Computed values

Compound, Space group, System, Functional, Remark, E_form [eV]
MnP4Rh, "P2/m, #10", "O_{i}[0] defect, 24-atom cell, from the pure elements", LDA, doubtful, 0.67